{"compound": "Ca6TiO8", "space_group": "No. 225", "system": "nitrogen atom occupying an oxygen lattice site (N_O) (5-fold site), with 12.5% nitrogen", "method": "DFT-r2SCAN", "theoretical largest spacing between adjacent energy levels near the Fermi level [eV]": 2.178, "theoretical electronic gap between occupied and empty levels [eV]": 0.459}
{"compound": "PtNiF2", "space_group": "No. 166", "method": "DFT-PBEsol", "magnetic moment [μB per atom]": 0.50}
{"compound": "Cr2MnZnF8", "space_group": "C2/m", "method": "DFT-PBEsol", "remark": "not the ground state", "magnetic moment [μB per atom]": 1.08}
{"compound": "MnCo5Zn2", "space_group": "No. 139", "method": "DFT-HSE06", "magnetic moment [μB per atom]": 1.54}
{"compound": "EuFe2Si2", "space_group": "No. 139", "system": "hafnium atom occupying a europium lattice site (Hf_Eu), substituted fraction x = 1/5", "method": "DFT-HSE06", "remark": "doubtful: it includes the strain energy of another functional's geometry", "ΔE_sub [eV]": 1.49}
{"compound": "Hf2Zr2N3", "space_group": "R3m", "system": "neutral Hf vacancy (3-fold site), 28-atom cell, from the pure elements", "method": "PET-OMat-S (machine-learned potential)", "formation enthalpy [eV]": 2.59}
{"compound": "MnAl2Ge", "space_group": "Cmcm", "system": "(001) surface, 11.8 Å film", "method": "DFT-HSE06", "remark": "doubtful: it includes the strain energy of another functional's geometry", "E_surf [J m⁻²]": 1.44}
{"compound": "MnFeRhSi", "space_group": "No. 216", "method": "DFT-r2SCAN", "magnetic moment [μB per atom]": 1.01}
{"compound": "TaVFe", "space_group": "No. 74", "method": "r2SCAN+rVV10", "atomic volume [A^3/atom]": 13.5}
{"compound": "Au2InSn", "system": "(100) film, about 8 Å thick ({11-20} on the underlying hexagonal axes), with Bi for the outermost In", "method": "BEEF-vdW", "DOS near EF (about ±0.2 eV) [states/eV per atom]": 0.403}
{"compound": "TaNbVN3", "space_group": "No. 156", "system": "carbon atom occupying a nitrogen lattice site (C_N) (next to 3 Nb and 3 Ta), with 16.7% carbon", "method": "HLE17", "reflectivity R(λ = 589 nm) [%]": 45.28, "refractive index at 589 nm": 3.921, "k (589 nm)": 2.109, "refractive index at 193 nm": 2.106, "k (193 nm)": 2.595}
{"compound": "MgScZn3", "space_group": "No. 63", "method": "DFT-r2SCAN", "lattice parameter a [angstrom]": 3.172, "b-axis lattice constant [angstrom]": 25.20, "c-axis lattice parameter [angstrom]": 4.342, "calculated density [g/cc]": 5.078, "average nearest-neighbor distance [angstrom]": 2.643, "minimum nearest-neighbour distance [angstrom]": 2.469}
{"compound": "Zr2S3", "space_group": "No. 12", "system": "neutral missing sulfur atom (V_S) (site 2 of 2), 30-atom simulation cell, S-rich chemical potentials", "method": "DFT-HSE06", "remark": "doubtful: it includes the strain energy of another functional's geometry", "formation enthalpy [eV]": 3.56}
{"compound": "NbIr", "space_group": "P21/m", "system": "(001) surface, 9.8 Å film", "method": "DFT-HSE06", "theoretical Eg [eV]": 0.00, "measured": "bulk NbIr (phase not stated): band gap 0 eV (a metal, no gap)"}
{"compound": "Nb3WCN3", "space_group": "No. 156", "system": "(11-20) face, 4.4 Å slab", "method": "DFT-PBEsol", "E_surf [J m⁻²]": 3.37}
{"compound": "Ag2CuSn", "space_group": "No. 59", "system": "indium atom occupying a tin lattice site (In_Sn), with 25% indium", "method": "DFT-r2SCAN", "lattice parameter a [angstrom]": 4.644, "b-axis lattice constant [angstrom]": 5.748, "c-axis lattice parameter [angstrom]": 5.160, "mean distance between the dopant and its 12 nearest neighbours [angstrom]": 2.904, "ΔV_atom/V_atom [%]": -0.551}
{"compound": "kesterite BeCu2SnSe4", "system": "nickel atom occupying a copper lattice site (Ni_Cu) (site 1 of 2), substituted fraction x = 1/8", "method": "DFT-HSE06", "theoretical largest spacing between adjacent energy levels near the Fermi level [eV]": 1.058, "theoretical electronic gap between occupied and empty levels [eV]": 1.058, "cell spin magnetic moment [Bohr magnetons]": 1, "maximum local spin moment [Bohr magnetons]": 0.911}
{"compound": "Hg2SnGeAs4", "space_group": "No. 82", "system": "aluminum atom occupying a mercury lattice site (Al_Hg) (site 1 of 2), substituted fraction x = 1/8", "method": "DFT-PBEsol", "lattice parameter a [angstrom]": 6.018, "c-axis lattice parameter [angstrom]": 11.70, "mean distance between the dopant and its 4 nearest neighbours [angstrom]": 2.506, "ΔV_atom/V_atom [%]": -0.514}
{"compound": "Na3Sr3Sb2Bi", "space_group": "P-62m", "system": "(10-10) surface, 14.2 Å film", "method": "MS1", "theoretical Eg (direct) [eV]": 0.637}
{"compound": "Fe3Ir", "space_group": "No. 166", "system": "neutral missing iridium atom (V_Ir), 32-atom simulation cell, Fe-rich chemical potentials", "method": "r2SCAN+rVV10", "formation enthalpy [eV]": 2.07}
{"compound": "SrLaAgSe3", "space_group": "No. 63", "system": "neutral missing selenium atom (V_Se) (5-fold site), supercell size: 36 atoms, reference: pure elements", "method": "PET-OMat-S+D3(BJ) (machine-learned potential)", "formation enthalpy [eV]": 3.33}
{"compound": "Ti3Nb2Ru5", "space_group": "P2/m", "system": "(110) surface, 5.6 Å film", "method": "HISS", "remark": "doubtful: it includes the strain energy of another functional's geometry", "E_surf [J m⁻²]": 3.08}
{"compound": "C14 HfFe2", "system": "(10-10) face, 4.2 Å slab", "method": "MACE-MPA-0 (machine-learned potential)", "E_surf [J m⁻²]": 2.20}
{"compound": "TiSn3S7Te", "space_group": "No. 156", "system": "chlorine atom occupying a sulfur lattice site (Cl_S) (site 2 of 7), substituted fraction x = 1/21", "method": "MS-B86bl", "DOS near EF (about ±0.4 eV) [states/eV per atom]": 0.380}
{"compound": "HfW2RuO8", "space_group": "No. 35", "system": "chlorine atom occupying an oxygen lattice site (Cl_O) (site 1 of 4), substituted fraction x = 1/16", "method": "MGGAC", "DOS near EF (about ±0.4 eV) [states/eV per atom]": 0.381}
{"compound": "Ti3CuAl2", "space_group": "P2/m", "method": "vdW-DF3-opt2", "DOS near EF (about ±0.4 eV) [states/eV per atom]": 0.977}
{"compound": "Cs2MoF5", "space_group": "No. 123", "system": "neutral missing fluorine atom (V_F) (5-fold site), cell size N_atoms = 32", "method": "DFT-r2SCAN", "average outward movement of the atoms coordinating the defect site [angstrom]": -0.104, "greatest distance moved by any host atom [angstrom]": 0.104}
{"compound": "Se", "space_group": "No. 19", "system": "neutral monovacancy (V_Se) (site 1 of 4), cell size N_atoms = 32", "method": "PBEsol+D3", "theoretical largest spacing between adjacent energy levels near the Fermi level [eV]": 1.266, "theoretical electronic gap between occupied and empty levels [eV]": 1.266, "measured": "undoped Se (grey (trigonal), P3121): band gap 1.8 eV"}
{"compound": "Sr6Au9Ag3Al10Cd2", "space_group": "No. 1", "system": "middle pair", "method": "HISS", "DOS near EF (about ±0.4 eV) [states/eV per atom]": 0.388}
{"compound": "BaGeAs", "space_group": "No. 187", "system": "(11-20) face, 18.3 Å slab", "method": "r2SCAN+SOC", "remark": "doubtful: it includes the strain energy of another functional's geometry", "E_surf [J m⁻²]": 0.12}
{"compound": "MgHg2ZnS4", "space_group": "P3m1", "system": "Cu substituting for Hg (site 2 of 2), 1 in 8", "method": "TM", "remark": "doubtful: the moment doesn't fit the electron count, so bands are partly filled on this k-mesh", "theoretical largest spacing between adjacent energy levels near the Fermi level [eV]": 0.551, "theoretical electronic gap between occupied and empty levels [eV]": 0.000}
{"compound": "Ca2Pd4Ge3Si", "space_group": "No. 21", "system": "hafnium atom occupying a calcium lattice site (Hf_Ca), substituted fraction x = 1/6", "method": "DFT-r2SCAN", "lattice parameter a [angstrom]": 5.907, "b-axis lattice constant [angstrom]": 5.974, "c-axis lattice parameter [angstrom]": 10.25, "mean distance between the dopant and its 16 nearest neighbours [angstrom]": 3.229, "ΔV_atom/V_atom [%]": -1.706}